{"compound": "ordered Hf0.5Zr0.5Ir3Ge4", "space_group": "Cm", "method": "PET-OMat-S (machine-learned potential)", "formation energy [eV atom⁻¹]": -0.38}